Calculated properties

Crystal  Symmetry  Case  Theory  Remark  Ionisation energy [eV]
Sr2CaF6  P-3m1  (11-20) facet, 7.9 Å thin film  PW91  -  6.65
AlBN2  Cm  (010) facet, 8.1 Å thin film  PBEsol  -  4.81
ordered ZrS0.5Se1.5  Cm  isolated sheet, 3 ML  rev-vdW-DF2  doubtful  5.80
ordered In0.5Ga0.25Al0.25As  Cm  (010) facet, 4.2 Å thin film  LAK  -  5.50
ordered Ga0.25Al0.75N  P3m1  (11-20) facet, 4.7 Å thin film  HSE06@PBE  -  6.27
ordered AlP0.4As0.6  I-4m2  (100) facet, 4.0 Å thin film  WC  -  5.57
La2YLuO6  P3m1  (11-20) surface, 5.6 Å film  PBEsol  -  3.85
ordered Sc0.4In0.4Al0.2N  Imm2  (010) facet, 6.8 Å thin film  AM05  -  3.96
ordered In0.5Al0.5P0.5As0.5  R3m  (11-20) facet, 4.1 Å thin film  r2SCAN+rVV10  -  5.80
ordered In0.5Ga0.5As0.5Sb0.5  R3m  (11-20) facet, 6.6 Å thin film  PBE  -  4.77
CdZn2O3  P3m1  (11-20) surface, 10.1 Å film  PBE  -  5.74
ZnSnO3 (zinc tin trioxide)  C2/m  (100) facet, 12.6 Å thin film  PBE  -  6.15